We ran r²SCAN on InSc2Y [P4/mmm] and found that its magnetic moment on the yttrium atom is 0.30 μB, its magnetic moment on the scandium atom is 0.53 μB and its magnetic moment on the indium atom is -0.08 μB.
We ran r²SCAN on TlCdZrMg [Pmmm] and found that its ε2^inter(0.5 eV) is 25, its ε2^inter(0.75 eV) is 24, its ε2^inter(1 eV) is 20, its ε2^inter(1.25 eV) is 20, its ε2^inter(1.5 eV) is 19 and its ε2^inter(2 eV) is 19.